At the r2SCAN+rVV10 level, the reaction O-AlMe2* + MeNH2 → O-AlMe(NHMe)* + CH4 (co-reactant's ligand exchange; following O-H* + AlMe3 → O-AlMe2* + CH4; the grafted Al is bonded to one O and one OH of the surface) on α-cristobalite SiO2(101) with 4.9 single silanols per nm² (1.63 nm² cell) (remark: not checked against measurements; includes a rearrangement of the surface) shows an adsorption energy before reaction (negative if bound) of -1.16 eV.
At the rev-vdW-DF2//r2SCAN+rVV10 level, the etch step H2O2(g) → H2O (near the surface, with no covalent bond to it) + O (on the site's own Si and its neighbour H), with the surface's Si-H parted (the first reaction of H2O2 near the Si-Si back bond of (*Si)(*SiH)2SiH) on Si(110), with one H on each top Si atom (1.25 nm² cell) (remark: not checked against measurements) shows an adsorption energy before reaction (negative if bound) of -0.20 eV and a reaction energy (from the separated reactants to the product) of -4.24 eV.
At the RPBE//r2SCAN+rVV10 level, the etch step (*Ge)3GeBr + H2O(g) → (*Ge)3Ge(OH) + HBr(g) (H2O replacing Br) on Ge(111):Br with one Br per top Ge (1.25 nm² supercell) (remark: not checked against measurements) shows an adsorption energy before reaction (negative if bound) of 0.04 eV, a reaction energy (from the separated reactants to the separated products) of 0.47 eV, a reaction energy (from the separated reactants to the adsorbed products, before desorption) of 0.45 eV and a desorption energy of the gaseous product of 0.02 eV.